Simulation summary

* Na₄O₁₂I₃Br in R3: PBEsol (remark: doubtful) formation enthalpy -1.0 eV per atom
* In₄AlP₂As₃ in R3m: PBE formation enthalpy -0.3 eV per atom
* PbZnO₂ in P4mm, atomically thin sheet, thickness 1 layer: HSE06 (remark: doubtful) EA 2.0 eV
* Mn3Fe3Co2 in P-4m2: PBEsol (remark: doubtful) DOS near E_F (about ±0.4 eV) 1.093 states/eV per atom, spin polarisation near the Fermi level 25.79 %, largest local spin magnetic moment μ_spin 2.500 μ_B